amorphous InGaZnO₄ with a surface OH density of 6.9 nm⁻², band of the Ga-O stretch of O bonded to Ga and Hf (mixed with the Hf-O stretch of O bonded to Ga and Hf; one mode per cell) at the reacting site after the step O-H* + HfCl4 → O-HfCl3* + HCl, cell area 1.2 nm² by PBEsol (remark: not checked against measurements; one small patch, and a learned potential made the glass; the product may have lower forms; rough, from few k-points) -> per-cell infrared absorption intensity summed over x and y in the surface plane 33 km/mol
the reaction CH3NH2* → CH2NH2* + H* on Al-terminated NiAl(100) by r2SCAN+rVV10//rev-vdW-DF2 (remark: not checked against measurements) -> ΔEr (each adsorbed species calculated separately) -0.64 eV
single Si atom adsorbed on Mg(0001) by transition-state theory on r2SCAN+rVV10 (remark: this method missed its lab check on barriers; only a scale, as the barrier is under 3 kT) -> jump rate per path along the easiest diffusion direction at 250 °C 3.2e+11 s⁻¹, jump rate per path along the easiest diffusion direction at 400 °C 6e+11 s⁻¹
Zn-substituted GaAlAs₂ (P-4m2, 12.5% of the Al sublattice, dopant concentration 1.4×10²¹ cm⁻³), ordered alloy, neutral dopants in a periodic supercell, undoped r2SCAN lattice parameters, without SOC by r2SCAN (remark: the same calculation in HSE06 missed its lab check) -> calculated host band gap change from the same number of free holes alone (jellium countercharge, no dopant atoms) 0.026 eV, optical band gap widening (undoped host, same hole concentration, jellium background) 0.409 eV, hole optical effective mass (undoped host, same hole concentration, jellium background) 0.514 m₀, bare plasma frequency ωp of the pristine host at equal hole density in a uniform neutralising background 1.92 eV
substrate-free film of 10 cation planes cut parallel to (110) from a halite-type AlN crystal (Fm-3m), 2×2 lateral supercell (A = 46 Å²), top and bottom surfaces each carrying 5 H₂O by r2SCAN+rVV10 (remark: not checked against measurements) -> mean nearest-neighbor cation–anion distance in cation layer 1 from the surface (two-face average) 1.975 angstrom, mean nearest-neighbor cation–anion distance in cation layer 2 from the surface (two-face average) 1.975 angstrom, mean nearest-neighbor cation–anion distance in cation layer 3 from the surface (two-face average) 2.018 angstrom, mean nearest-neighbor cation–anion distance in cation layer 4 from the surface (two-face average) 2.014 angstrom, mean nearest-neighbor cation–anion distance in cation layer 5 from the surface (two-face average) 2.015 angstrom
gaseous RhF(CO)2, name: dicarbonylfluororhodium by G0W0@ωB97X-D3(BJ)//ωB97X-D3(BJ) (remark: not checked against measurements) -> binding energy of occupied level 7 counted down from the HOMO, degenerate levels counted once 17.0 eV, binding energy of occupied level 8 counted down from the HOMO, degenerate levels counted once 17.2 eV, binding energy of occupied level 9 counted down from the HOMO, degenerate levels counted once 17.5 eV, binding energy of occupied level 10 counted down from the HOMO, degenerate levels counted once 20.0 eV, binding energy of occupied level 11 counted down from the HOMO, degenerate levels counted once 33.7 eV, binding energy of occupied level 12 counted down from the HOMO, degenerate levels counted once 35.8 eV
interstitial F in the subsurface of Co/Si-terminated CoSi₂(110), 1.2 fluorine atoms per nm², in the most stable of the sites lying 2.15 to 4.3 Å under the surface by rev-vdW-DF2 -> lowest of three vibrational eigenfrequencies with only the F atom free to move 144 cm⁻¹, middle of three vibrational eigenfrequencies with only the F atom free to move 329 cm⁻¹, wavenumber ν̃ of the highest of three localised fluorine vibrations in a static lattice 490 cm⁻¹
wurtzite GaN (P63mc), Au on Ga's site, charge +1, spin 3/2, about C3v symmetry, nucleus: N with 4 Ga at 1.93 to 1.96 Å, 4.93 Å from the atom with the most spin, mean of 6 alike by HSE06 -> principal component of A(¹⁴N) with the smallest absolute value 0.45 MHz, ¹⁴N principal hyperfine coupling constant (middle by magnitude) 0.46 MHz, A(¹⁴N) principal value (largest in magnitude) 2.08 MHz, core contribution to A_iso(¹⁴N) -0.50 MHz
ordered Hf₀.₅Zr₀.₅O₂ (Pc), Rh replacing Hf (RhHf), spin-polarized, total moment 1 μB at charge state -4 and 0 μB at charge state -5, not the lowest-energy structure but a metastable one at charge state -4 by r2SCAN (remark: it has rearranged away from the named sites; one charge is never the lowest (negative U); such barriers missed their lab check, and real ones can be far lower) -> Eb,n (classical, CC diagram, q = -4 before capture) 0.04 eV, Marcus-theory energy barrier to electron capture, initial charge -4 0.03 eV
antipolar orthorhombic (Pbca) Hf0.5Zr0.5O2 with Sr on 6.25% of the cation sites and compensating vacancies on 3.12% of the O sites, clamped to the polar phase's (001) plane at +2% biaxial strain, in its own lowest orientation, one quasi-random Hf15Zr15Sr2O62 cell by HSE06 on r2SCAN+rVV10 geometries (remark: not checked against measurements) -> total energy difference with respect to the Pca2_1 ferroelectric film -26.4 meV per formula unit
fluorinated (110) face of rutile-phase SnO₂ carrying 9.3 fluorine atoms per square nanometer, reaction Sn* + F* + SiI4(g) → SnI* + SiFI3(g) at a top Sn atom (originally bonded to 5 O and 1 F), 1.29 nm² surface cell by HSE06-D3(BJ)//r2SCAN+rVV10 (remark: not checked against measurements; sensitive to the slab's thickness) -> reaction energy of the ligand's uptake -1.09 eV
SiF₂I₂/MoSi₂(110) (tetragonal phase, Mo/Si-terminated) by optB88-vdW//rev-vdW-DF2 (remark: the same calculation in rev-vdW-DF2 missed its lab check) -> adsorption energy E_ads (negative = bound) -2.19 eV, ΔE_form (ref. HF(g), SiH₄(g), HI(g), H₂(g)) -6.09 eV